Simulation summary

With rSCAN, we obtain for HfSn2SiO8 (Pmmm, No. 47) (remark: doubtful: it includes the strain energy of another functional's geometry) a formation energy per atom of -2.5 eV per atom. With PBEsol+D3, we obtain for In4SeS3 (P1, No. 1) (+0.75% equibiaxial strain in (001)) a harmonic mean of the directional hole effective masses of 0.354 m_0.